Computed values

Within r²SCAN+rVV10, GeSb$_{6}$S$_{10}$ (R$\bar{3}$m, no. 166) (at a pressure of 1.5 GPa) is found to have a theoretical bandgap of 0.4 eV.